Simulation summary

compound, space group, case, functional, remark, transition level ε(2+/0) measured from the VBM [eV], transition level ε(2+/0) measured down from the CBM [eV]
KBaYSi₂O₇, P2₁/c, "oxygen vacancy, 4e site (0.18, 0.7, 0.76)", r2SCAN with HSE06 band edges, further charges may be stable, 2.78, 3.71